Computed values

LaCoPtAs$_2$ (#119) by PBEsol+SOC -> magnetic moment 0.3 μB/atom
MgV$_2$Rh$_3$ (#123), in the unit cell of MgTi$_2$Rh$_3$ by BLYP+SOC -> magnetic moment 0.4 μB/atom